Computed values

| crystal | case | theory | remark | harmonic ΔG_ads at 200 °C, 10 Pa [eV] | harmonic ΔG_ads at 300 °C, 10 Pa [eV] | harmonic ΔG_ads at 400 °C, 10 Pa [eV] |
|---|---|---|---|---|---|---|
| AlH(N(CH3)2)2 adsorbed on Al-terminated RuAl(100) | - | RPBE//rev-vdW-DF2 | the same calculation in rev-vdW-DF2 missed its lab check on binding energies | -0.36 | -0.03 | 0.29 |
| AlCl3 adsorbed on Al/Rh-terminated RhAl(110) | - | optB88-vdW//rev-vdW-DF2 | the same calculation in rev-vdW-DF2 missed its lab check on binding energies | -0.69 | -0.45 | -0.20 |
| Al(acac)(CH3)2 adsorbed on Ru(10-15) | acac: acetylacetonate | optB88-vdW//rev-vdW-DF2 | the same calculation in rev-vdW-DF2 missed its lab check on binding energies; some starts fell apart, so it may be short-lived | -1.17 | -0.83 | -0.51 |
| Si3H8 adspecies on the Si-terminated (011) surface of PtSi (cell axes b < a < c) | - | rev-vdW-DF2 | this method missed its lab check on binding energies | 0.74 | 0.98 | 1.22 |
| atomic Cl adsorbed on Mo(110) | - | rev-vdW-DF2 | this method missed its lab check on binding energies | -3.40 | -3.19 | -2.98 |
| SiH3OCH(CH2N(CH3)2)(CH3) adsorbed on Ni/Si-terminated NiSi(010) (axes b < a < c) | - | rev-vdW-DF2 | this method missed its lab check on binding energies | -0.12 | 0.20 | 0.51 |
| tmeda adsorbed on Al/Ni-terminated NiAl(110) | tmeda: tetramethylethylenediamine | optB88-vdW//rev-vdW-DF2 | the same calculation in rev-vdW-DF2 missed its lab check on binding energies | -0.07 | 0.23 | 0.53 |
| atomic F adsorbed on Ir(111) | - | RPBE//rev-vdW-DF2 | the same calculation in rev-vdW-DF2 missed its lab check on binding energies | -2.19 | -1.99 | -1.79 |